{"compound": "the gas-phase reaction Al(CH3CH(CH3)O)I2 → AlHI2 + CH3C(CH3)O", "method": "ωB97M(2)//PBE0-D3(BJ)", "remark": "not checked against measurements", "reaction enthalpy at 298 K [kJ/mol]": 180.6}
{"compound": "gas-phase reaction Y(tBu)3 → YH(tBu)2 + Me2C=CH2", "method": "r2SCAN-D4//PBE0-D3(BJ)", "remark": "not checked against measurements", "reaction enthalpy at 298 K [kJ/mol]": 97.6}